Simulation summary

| formula | symmetry | theory | result |
|---|---|---|---|
| Mg4Pd3Zn | P4/mmm | r2SCAN meta-GGA | interband ε2 (0.5 eV) 77; interband ε2 (0.75 eV) 59; interband ε2 (1 eV) 31; interband ε2 (1.25 eV) 25; interband ε2 (1.5 eV) 15; interband ε2 (2 eV) 11 |
| Au2Ge2Sr3 | C2/m | r2SCAN meta-GGA | interband ε2 (3 eV) 8.5; interband ε2 (5 eV) 5.7 |
| Ba2GeNSn | P21/m | r2SCAN+rVV10 | interband ε2 (0.5 eV) 4.6; interband ε2 (0.75 eV) 6.6; interband ε2 (1 eV) 5.3; interband ε2 (1.25 eV) 5.1; interband ε2 (1.5 eV) 7.1; interband ε2 (2 eV) 9.2 |
| La3Rh8Y | R3m | r2SCAN meta-GGA | interband ε2 (3 eV) 18; interband ε2 (5 eV) 9.4 |
| Au11CuLa | C2/m | r2SCAN meta-GGA | interband ε2 (0.5 eV) 104; interband ε2 (0.75 eV) 74; interband ε2 (1 eV) 49; interband ε2 (1.25 eV) 31; interband ε2 (1.5 eV) 22; interband ε2 (2 eV) 13 |
| Ga3PtSc2 | Pmm2 | r2SCAN meta-GGA | interband ε2 (3 eV) 13; interband ε2 (5 eV) 10 |
| Ge4Ir6Y | P-6m2 | r2SCAN meta-GGA | interband ε2 (3 eV) 17; interband ε2 (5 eV) 10 |
| HfMg5 | P4/mmm | r2SCAN meta-GGA | interband ε2 (3 eV) 6.1; interband ε2 (5 eV) 1.7 |
| Au2TiZn2 | Cmcm | r2SCAN meta-GGA | interband ε2 (0.5 eV) 60; interband ε2 (0.75 eV) 47; interband ε2 (1 eV) 39; interband ε2 (1.25 eV) 30; interband ε2 (1.5 eV) 25; interband ε2 (2 eV) 18 |
| MgTi2Sn | P4/mmm | r2SCAN meta-GGA | interband ε2 (3 eV) 13; interband ε2 (5 eV) 11 |
| BLaPt4 | P6/mmm | r2SCAN meta-GGA | interband ε2 (0.5 eV) 69; interband ε2 (0.75 eV) 39; interband ε2 (1 eV) 32; interband ε2 (1.25 eV) 35; interband ε2 (1.5 eV) 27; interband ε2 (2 eV) 23 |
| CaIn4Mg2Sr | R-3m | r2SCAN meta-GGA | interband ε2 (3 eV) 8.7; interband ε2 (5 eV) 3.7 |
| AgAuMg2 | P4/mmm | r2SCAN meta-GGA | interband ε2 (0.5 eV) 52; interband ε2 (0.75 eV) 29; interband ε2 (1 eV) 27; interband ε2 (1.25 eV) 23; interband ε2 (1.5 eV) 18; interband ε2 (2 eV) 19 |
| MoNbRh6 | P4/mmm | r2SCAN meta-GGA | interband ε2 (0.5 eV) 22; interband ε2 (0.75 eV) 51; interband ε2 (1 eV) 68; interband ε2 (1.25 eV) 64; interband ε2 (1.5 eV) 62; interband ε2 (2 eV) 55 |
| B4MgNb | Immm | r2SCAN meta-GGA | interband ε2 (0.5 eV) 6.7; interband ε2 (0.75 eV) 8.3; interband ε2 (1 eV) 14; interband ε2 (1.25 eV) 20; interband ε2 (1.5 eV) 27; interband ε2 (2 eV) 15 |
| B2Ni2Zr | I4/mmm | r2SCAN meta-GGA | interband ε2 (0.5 eV) 68; interband ε2 (0.75 eV) 62; interband ε2 (1 eV) 46; interband ε2 (1.25 eV) 29; interband ε2 (1.5 eV) 21; interband ε2 (2 eV) 16 |
| ScZrNiPt | F-43m | r2SCAN meta-GGA | interband ε2 (3 eV) 9.6; interband ε2 (5 eV) 12 |
| Sc2Ag3Sn3 | Pmmm | r2SCAN meta-GGA | interband ε2 (3 eV) 12; interband ε2 (5 eV) 7.8 |
| CoGa4Ir5 | P4/mmm | r2SCAN meta-GGA | interband ε2 (0.5 eV) 36; interband ε2 (0.75 eV) 28; interband ε2 (1 eV) 25; interband ε2 (1.25 eV) 27; interband ε2 (1.5 eV) 25; interband ε2 (2 eV) 20 |
| Zr3IrS | Cmcm | r2SCAN meta-GGA | interband ε2 (0.5 eV) 52; interband ε2 (0.75 eV) 48; interband ε2 (1 eV) 35; interband ε2 (1.25 eV) 30; interband ε2 (1.5 eV) 28; interband ε2 (2 eV) 21 |
| Ba3Bi4In4 | Immm | r2SCAN+rVV10 | interband ε2 (0.5 eV) 32; interband ε2 (0.75 eV) 29; interband ε2 (1 eV) 26; interband ε2 (1.25 eV) 28; interband ε2 (1.5 eV) 24; interband ε2 (2 eV) 20 |
| Ti6C5 | C2/m | r2SCAN meta-GGA | interband ε2 (3 eV) 16; interband ε2 (5 eV) 11 |
| ScRuPtGa | F-43m | r2SCAN meta-GGA | interband ε2 (3 eV) 16; interband ε2 (5 eV) 15 |
| InZn5 | P4/mmm | r2SCAN meta-GGA | interband ε2 (3 eV) 6.7; interband ε2 (5 eV) 1.0 |